[BEEF-vdW] monoclinic Al₂Cu(010) surface (P2₁/m), 9.7 Å film: work function = 4.49 eV
[HSEsol] triclinic BaNi₃Ga₂(100) surface (P-1), 8.2 Å film: work function = 2.85 eV
[DFT (PBEsol)] hexagonal Hf₆Si₂P(10-10) surface (P-62m), 18.6 Å film: work function = 3.99 eV
[r2SCAN meta-GGA] rhombohedral Zr₃N(10-10) surface (R-3c), 8.1 Å film: work function = 3.04 eV
[DFT (PBEsol)] orthorhombic NiV₂O₆(010) surface (Amm2), 8.0 Å film (remark: doubtful): work function = 6.56 eV
[DFT (PBEsol)] trigonal MgScCu₂Ga₂(11-20) surface (P-3m1), 6.4 Å film: work function = 4.38 eV
[r2SCAN+rVV10] trigonal AuNiBi₂(10-10) surface (P-3m1), 3.8 Å film (remark: doubtful): work function = 4.25 eV
[r2SCAN+SOC] tetragonal Y₂Sb(100) surface (P4/nmm), 11.0 Å film: work function = 3.34 eV
[r2SCAN meta-GGA] SrAu2AgZn2 (P-3m1), (10-10) surface, 7.7 Å film: work function = 4.33 eV
[r2SCAN+rVV10] hexagonal Ca₃Ag₃As₂Sb(10-10) surface (P-62m), 18.7 Å film (remark: doubtful): work function = 2.22 eV
[HISS] tetragonal Ti₃FeRh₂(110) surface (P4/mmm), 4.1 Å film: work function = 4.26 eV
[r2SCAN meta-GGA] MnFeCoPd (P4mm), (110) surface, 7.7 Å film: work function = 4.51 eV
[DFT (PBEsol)] tetragonal Pd₂AuGa₂(100) surface (P4/mbm), 3.6 Å film: work function = 4.49 eV
[HSE06 hybrid DFT] SnBiSbTe4, neutral Sn vacancy (site 2 of 2) in a sheet, 28-atom cell: work function = 5.33 eV
[N12] orthorhombic Ta₅Mo(010) surface (Cmmm), 13.8 Å film: work function = 4.52 eV
[HSE06 hybrid DFT] TiRuIrAl, (110) film, about 11 Å thick, with Tl for the outermost Al (remark: doubtful: this k-mesh is coarse for a metal): work function = 4.38 eV